Crystal  Space group  Case  Method  Result
chalcopyrite zinc silicon nitride  -  boron-for-silicon substitution  the study of a defect (r2SCAN, against HSE06's band edges)  defect formation energy for a midgap Fermi level, minimized over the allowed atomic chemical potentials 2.35 eV
tetragonal AgCdBeAlS4  I-4  palladium-for-silver substitution  the study of a defect (r2SCAN+rVV10, against HSE06's band edges)  defect formation energy for a midgap Fermi level, minimized over the allowed atomic chemical potentials 1.06 eV
triclinic Ag2CuPO4  P1  hydrogen interstitial defect  the study of a defect (r2SCAN, against HSE06's band edges)  defect formation energy for a midgap Fermi level, minimized over the allowed atomic chemical potentials 1.11 eV
tetragonal CdBeTe2  P-4m2  hydrogen interstitial defect  the study of a defect (r2SCAN, against HSE06's band edges)  defect formation energy for a midgap Fermi level, minimized over the allowed atomic chemical potentials 1.38 eV
orthorhombic W2SeS3  Pnma  hydrogen interstitial defect  the study of a defect (r2SCAN+rVV10, against HSE06's band edges)  defect formation energy for a midgap Fermi level, minimized over the allowed atomic chemical potentials 2.07 eV
orthorhombic GaAl3N4  Pmn21  copper interstitial defect  the study of a defect (r2SCAN, against HSE06's band edges, with one trapped carrier's self-interaction removed)  defect formation energy for a midgap Fermi level, minimized over the allowed atomic chemical potentials 4.76 eV; Cu_i formation energy (EF at midgap, elemental Cu reference) 4.71 eV
trigonal AlSiCN  P3m1  hydrogen interstitial defect  the study of a defect (r2SCAN+rVV10, against HSE06's band edges)  defect formation energy for a midgap Fermi level, minimized over the allowed atomic chemical potentials 2.25 eV
monoclinic Ca2MgWO6 (calcium magnesium tungstate)  P21/c  chlorine interstitial defect  the study of a defect (r2SCAN, against HSE06's band edges)  defect formation energy for a midgap Fermi level, minimized over the allowed atomic chemical potentials 5.41 eV; Cl_i formation energy (EF at midgap, elemental Cl reference) 4.17 eV
monoclinic Cu2ZnSiTeS3  Cm  nickel-for-copper substitution  the study of a defect (r2SCAN, against HSE06's band edges)  defect formation energy for a midgap Fermi level, minimized over the allowed atomic chemical potentials 1.09 eV
orthorhombic CaAg2SiSe4  I222  hydrogen interstitial defect  the study of a defect (r2SCAN+rVV10, against HSE06's band edges)  defect formation energy for a midgap Fermi level, minimized over the allowed atomic chemical potentials 0.71 eV
Bi2Al4O9  Pbam  interstitial F  the study of a defect (r2SCAN, against HSE06's band edges, with one trapped carrier's self-interaction removed)  defect formation energy for a midgap Fermi level, minimized over the allowed atomic chemical potentials 0.75 eV; F_i formation energy (EF at midgap, elemental F reference) -2.23 eV
scheelite-type hafnium silicate  I41/a  sodium interstitial defect  the study of a defect (r2SCAN, against HSE06's band edges)  defect formation energy for a midgap Fermi level, minimized over the allowed atomic chemical potentials 4.13 eV; Na_i formation energy (EF at midgap, elemental Na reference) 2.95 eV
Tl2CaSe2  R-3m  Na on Ca's site  the study of a defect (r2SCAN+rVV10, against HSE06's band edges)  defect formation energy for a midgap Fermi level, minimized over the allowed atomic chemical potentials -0.98 eV
rhombohedral Cd4TeS3  R3m  hydrogen interstitial defect  the study of a defect (r2SCAN+rVV10, against HSE06's band edges)  defect formation energy for a midgap Fermi level, minimized over the allowed atomic chemical potentials 1.69 eV
rutile hafnium oxide  -  hydrogen interstitial defect  the study of a defect (r2SCAN, against HSE06's band edges)  defect formation energy for a midgap Fermi level, minimized over the allowed atomic chemical potentials 0.97 eV
trigonal ZnBe3Te4  P3m1  hydrogen interstitial defect  the study of a defect (r2SCAN+rVV10, against HSE06's band edges)  defect formation energy for a midgap Fermi level, minimized over the allowed atomic chemical potentials 1.32 eV